amorphous In-Ga-O with In:Ga = 1:5, O atom (bonded to 1 In and 2 Ga; 3.10 Å from the defect) at interstitial H (charge -1; as a hydroxyl; nearest metals Ga at 2.5 Å, In at 2.7 Å, Ga at 2.7 Å, Ga at 2.9 Å and Ga at 2.9 Å); r2SCAN (remark: such values missed their lab check; a learned potential made the glass; metals trap two of the electrons, and in HSE06 such forms are almost never as stable as charge +1); ¹⁷O quadrupole coupling C_Q (eQV_zz/h) 4.95 MHz; asymmetry η<sub>Q</sub> of the quadrupole coupling tensor 0.42
gas-phase silylation reaction SnCl<sub>2</sub> + SiH<sub>2</sub>Cl<sub>2</sub> → Sn(SiHCl<sub>2</sub>)Cl + HCl; transition-state theory with Eckart tunneling on CCSD(T)//ωB97X-D3(BJ) (remark: not checked against measurements; its basis overbinds saddles with such heavy atoms, so the barrier is probably too low); log10 of the bimolecular rate constant in cm³/(molecule·s) at 100 °C (high-pressure limit) -34.1; log10 of the bimolecular rate constant in cm³/(molecule·s) at 200 °C (high-pressure limit) -30.0; log10 of the bimolecular rate constant in cm³/(molecule·s) at 300 °C (high-pressure limit) -27.2; log10 of the bimolecular rate constant in cm³/(molecule·s) at 400 °C (high-pressure limit) -25.3
amorphous In-Zn-O with In:Zn = 1:1, Zn atom (bonded to 4 O; 3.26 Å from the defect) at an O vacancy with one H 4.2 Å away (charge +1; as H on metal; the missing O was bonded to 3 In and 1 Zn; the metals nearest to the vacant site are In at 2.0 Å, In at 2.3 Å, In at 2.5 Å, Zn at 2.6 Å and Zn at 2.6 Å); LAK on r2SCAN geometries (remark: such values missed their lab check; a learned potential made the glass); ⁶⁷Zn C_Q -19.9 MHz
monoclinic HfO2 [P21/c], Ca on Hf's site next to N on O's site, charge -2, spin 1/2, on the O site with 4 Hf at a mean 2.20 Å, about C1 symmetry, nucleus: O with 3 Hf at 2.11 to 2.16 Å and 1 Ca at 2.28 Å, 2.76 Å from the atom with the most spin; r2SCAN on HSE06 geometries; ¹⁷O nuclear quadrupole coupling e²Qq/h 1.62 MHz; integrated spin magnetization in the atom's Voronoi volume 0.023 electrons